- rhombohedral CaSc₂FeSe₆ in No. 148: r²SCAN density ρ 4.443 g/cc, average nearest-neighbor distance 2.627 Å, a 6.871 Å, c lattice constant 18.09 Å, mean distance d_avg of the 4 nearest atoms from the Se site 2.722 Å
- tetragonal Mn₃Fe₃Co₂Pt₂ in No. 99: GGA-PBEsol density ρ 11.53 g/cc, average nearest-neighbor distance 2.465 Å, a 2.791 Å, c lattice constant 15.53 Å, mean distance d_avg of the 12 nearest atoms from the Pt site 2.695 Å
- orthorhombic Cd₂SbPO₆ in No. 63: r²SCAN density ρ 5.432 g/cc, average nearest-neighbor distance 1.828 Å, a 8.588 Å, b-axis lattice constant 12.54 Å, c lattice constant 5.379 Å, mean distance d_avg of the 5 nearest atoms from the Cd site 2.257 Å
- monoclinic Cr₃Pd₇ in No. 12, collinear AFM, moments changing sign from one (010) plane to the next: r²SCAN density ρ 10.14 g/cc, average nearest-neighbor distance 2.701 Å
- tetragonal LiMgAsO₄ in No. 82: GGA-PBEsol density ρ 3.063 g/cc, average nearest-neighbor distance 1.793 Å, a 4.895 Å, c lattice constant 7.700 Å, mean distance d_avg of the 4 nearest atoms from the Li site 2.022 Å
- Au12In3Sb in Fmm2: r²SCAN density ρ 15.68 g/cc, average nearest-neighbor distance 2.896 Å, a 9.495 Å, b-axis lattice constant 12.34 Å, c lattice constant 10.23 Å, mean distance d_avg of the 12 nearest atoms from the In site 2.971 Å
- monoclinic NiSi in No. 5: r²SCAN density ρ 6.463 g/cc, average nearest-neighbor distance 2.352 Å, a 5.003 Å, b-axis lattice constant 10.08 Å, c lattice constant 4.157 Å, angle β between the conventional lattice vectors a and c 121.7 degrees [experiment: NiSi (orthorhombic, Pnma): density = 5.92 g/cm³ (theoretical density)]
- tetragonal Co₄Ni₃Ga in No. 139: GGA-PBEsol density ρ 9.362 g/cc, average nearest-neighbor distance 2.437 Å, a 3.456 Å, c lattice constant 14.30 Å, mean distance d_avg of the 12 nearest atoms from the Co site 2.472 Å
- WTiTe4 in Cmm2: r2SCAN+rVV10 density ρ 7.617 g/cc, average nearest-neighbor distance 2.740 Å, a 3.630 Å, b-axis lattice constant 14.10 Å, c lattice constant 6.321 Å, mean distance d_avg of the 6 nearest atoms from the Ti site 2.778 Å
- hexagonal LuVN₂ in No. 194: r²SCAN density ρ 9.895 g/cc, average nearest-neighbor distance 2.172 Å, a 3.057 Å, c lattice constant 10.53 Å, mean distance d_avg of the 6 nearest atoms from the V site 2.140 Å
- orthorhombic Hg₄PbSe₄Te in No. 44: r²SCAN density ρ 7.371 g/cc, average nearest-neighbor distance 2.733 Å, a 4.466 Å, b-axis lattice constant 4.533 Å, c lattice constant 32.34 Å, mean distance d_avg of the 4 nearest atoms from the Pb site 3.036 Å
- orthorhombic MnSb in No. 63: GGA-PBEsol density ρ 7.801 g/cc, average nearest-neighbor distance 2.677 Å, a 3.987 Å, b-axis lattice constant 6.913 Å, c lattice constant 5.458 Å, mean distance d_avg of the 8 nearest atoms from the Sb site 2.900 Å [experiment: MnSb (hexagonal, P63/mmc): density = 6.9 g/cm³ (298 K)]
- NiPd5Cd2 in I4/mmm: r²SCAN density ρ 10.89 g/cc, average nearest-neighbor distance 2.773 Å, a 5.735 Å, c lattice constant 7.565 Å, mean distance d_avg of the 12 nearest atoms from the Ni site 2.804 Å
- tetragonal MgSb₂O₆ in No. 113: r²SCAN density ρ 5.831 g/cc, average nearest-neighbor distance 1.934 Å, a 4.688 Å, c lattice constant 9.427 Å, mean distance d_avg of the 6 nearest atoms from the Sb site 2.005 Å [experiment: MgSb2O6 (byströmite, P42/mnm): density = 5.99 g/cm³ (calculated from X-ray cell)]
- rock-salt InN in Fm-3m: r²SCAN density ρ 8.443 g/cc, average nearest-neighbor distance 2.331 Å, a 4.662 Å, mean distance d_avg of the 6 nearest atoms from the In site 2.331 Å [experiment: InN (wurtzite, P63mc): density = 6810 kg/m³ (300 K)]
- monoclinic CuMoO₄ in No. 15: r²SCAN density ρ 5.331 g/cc, average nearest-neighbor distance 1.832 Å, a 10.53 Å, b-axis lattice constant 6.188 Å, c lattice constant 4.682 Å, angle β between the conventional lattice vectors a and c 114.2 degrees
- monoclinic ZrSeTe in No. 5: r2SCAN+D3(BJ) density ρ 5.774 g/cc, average nearest-neighbor distance 2.751 Å, a 13.12 Å, b-axis lattice constant 7.767 Å, c lattice constant 9.390 Å, angle β between the conventional lattice vectors a and c 134.3 degrees
- cubic PuIn₃ in No. 221: GGA-PBEsol density ρ 10.26 g/cc, average nearest-neighbor distance 3.230 Å, a 4.568 Å, mean distance d_avg of the 12 nearest atoms from the In site 3.230 Å [experiment: density = 9.9 g/cm³ (partially ordered AuCu3 type, X-ray), a = 4.607 Å (partially ordered AuCu3 type)]
- orthorhombic RhPtCu₂Al₂ in No. 42: r²SCAN density ρ 9.302 g/cc, average nearest-neighbor distance 2.468 Å, a 5.138 Å, b-axis lattice constant 9.241 Å, c lattice constant 7.204 Å, mean distance d_avg of the 9 nearest atoms from the Rh site 2.655 Å
- tetragonal Nb₂TaAu₂ in No. 139: r²SCAN density ρ 14.31 g/cc, average nearest-neighbor distance 2.840 Å, a 3.396 Å, c lattice constant 15.31 Å, mean distance d_avg of the 14 nearest atoms from the Ta site 3.038 Å
- orthorhombic In₂Se in No. 42, at 6 gigapascals: GGA-PBEsol density ρ 7.832 g/cc, average nearest-neighbor distance 2.979 Å, shortest In nearest-neighbour distance 2.979 Å, first-shell In bond distance (max.) 3.196 Å, dilatation ΔV/V -17.80 % [experiment: In2Se (phase not stated) at ambient pressure: density = 6.17 g/cm³]
- trigonal RuCo₂NiAl₂ in No. 156: GGA-PBEsol density ρ 7.872 g/cc, average nearest-neighbor distance 2.436 Å, a 4.040 Å, c lattice constant 4.948 Å, mean distance d_avg of the 14 nearest atoms from the Al site 2.638 Å
- cubic LiTiIrSn in No. 216: GGA-PBEsol density ρ 9.994 g/cc, average nearest-neighbor distance 2.702 Å, a 6.241 Å, mean distance d_avg of the 8 nearest atoms from the Ti site 2.702 Å
- rhombohedral Al₄Ti₃C₆ in No. 166: r²SCAN density ρ 3.828 g/cc, average nearest-neighbor distance 2.050 Å, a 3.214 Å, c lattice constant 47.08 Å, mean distance d_avg of the 6 nearest atoms from the Ti site 2.232 Å